Simulation summary

Q: What does vdW-DF-cx give for Cd₂Ag₄Ge₂SeSTe₆ (space group Pm) (remark: doubtful: it includes the strain energy of another functional's geometry)?
A: The energy of mixing from Ag2CdGeSeTe3 and Ag2CdGeSTe3 in the Ama2 structure is -0.893 meV/atom.